orthorhombic AgCu$_{2}$PS$_{4}$ in Pmn2$_{1}$, no. 31, (010) facet, 2 S termination above 2 Cu, from the bulk band edges | HSE | IP: 5.89 eV
monoclinic RbZn$_{4}$(BO$_{3}$)$_{3}$ in P2/c, no. 13, (001) facet, half a layer of RbBO termination above O, from the bulk band edges | r²SCAN | IP: 5.50 eV
BaLa2O4 in Pnma, (001) surface, ending in O over O and Ba, from the bulk band edges | r²SCAN | IP: 4.78 eV
groatite (NaCaMn2(HPO4)2(PO4)), (110) slab, terminated by O over O and MnH2O, from the bulk band edges | HSE | IP: 7.07 eV
Sr2CaMoO6 in Pmmn, (001) surface, ending in half a plane of O over 2 Sr, from the bulk band edges | HSE | IP: 6.71 eV
monoclinic aluminum orthovanadate in C2/m, no. 12, (010) facet, AlVO$_{4}$ termination above AlVO$_{4}$, from the bulk band edges | HSE | IP: 8.33 eV
tetragonal Sr$_{2}$TaMoO$_{6}$ in I4/m, no. 87, (110) facet, Sr$_{2}$O$_{2}$ termination above O, from the bulk band edges | HSE | IP: 2.52 eV
orthorhombic magnesium difluoride in Pbcn, no. 60, (010) facet, 2 F termination above Mg, from the bulk band edges | HSE | IP: 10.47 eV
triclinic Cs$_{3}$MnO$_{3}$ in P-1, no. 2, (011) facet, Cs termination above Cs and Cs, from the bulk band edges | r²SCAN+U (remark: The ionisation energy lies outside the usual range, so it may be wrong) | IP: 1.78 eV
Ca5(AsO4)3F in P-1, (100) surface, ending in half a plane of Ca over O, from the bulk band edges | HSE | IP: 7.63 eV
orthorhombic lanthanum yttriate in Ibca, no. 73, (101) facet, YO$_{2}$ termination above La$_{2}$O$_{2}$, from the bulk band edges | r²SCAN | IP: 4.63 eV
InSiTe3 in P-31m, (0001) surface, ending in 3 Te over Si, from the bulk band edges | HSE | IP: 5.53 eV
monoclinic magnesium metavanadate in C2/c, no. 15, (110) facet, O (out of VO) termination above V (out of VO) and O, from the bulk band edges | r²SCAN | IP: 9.15 eV
K2AuSb in Cmcm, (310) surface, ending in Sb over 2 K, from the bulk band edges | HSE | IP: 3.12 eV
triclinic V$_{2}$P$_{4}$S$_{13}$ in P-1, no. 2, (001) facet, S termination above S, from the bulk band edges | HSE | IP: 7.55 eV
cubic YBiF$_{6}$ in Fm-3m, no. 225, (100) facet, F termination above YBiF$_{4}$, from the bulk band edges | r²SCAN | IP: 8.83 eV
orthorhombic GdLuO$_{3}$ in Pnma, no. 62, (110) facet, Gd (out of GdO) termination above O, O (out of GdO), O, 2 Lu, O, GdO, O, O, GdO and O, from the bulk band edges | r²SCAN | IP: 4.25 eV
rhombohedral GeAs$_{2}$Te$_{4}$ in R-3m, no. 166, (0001) facet, Te termination above As, from the bulk band edges | HSE | IP: 4.65 eV
3R-WSe2 in R3m, (0001) surface, ending in Se over W, from the bulk band edges | r²SCAN+rVV10 | IP: 4.97 eV [experiment: WSe2 (P63/mmc): ionisation energy = 5.3 eV ((0001) face, photoemission)]
trigonal Cd$_{2}$TeSe in P3m1, no. 156, (10-12) facet, half a layer of Cd termination above Se, from the bulk band edges | r²SCAN+rVV10 | IP: 5.72 eV
tetragonal Li$_{4}$UO$_{5}$ in I4/m, no. 87, (101) facet, O termination above Li, O and U, from the bulk band edges | r²SCAN | IP: 5.65 eV
monoclinic Cu$_{2}$HgSiTeS$_{3}$ in Cm, no. 8, (110) facet, half a layer of Hg termination above Te, from the bulk band edges | r²SCAN | IP: 4.59 eV
monoclinic NaErCl$_{4}$ in P2/c, no. 13, (110) facet, Cl termination above Cl, from the bulk band edges | r²SCAN+rVV10 (remark: 4f levels left out) | IP: 8.58 eV
orthorhombic magnesium tin nitride, (100) facet, MgSnN$_{2}$ termination above MgSnN$_{2}$, from the bulk band edges | r²SCAN | IP: 5.55 eV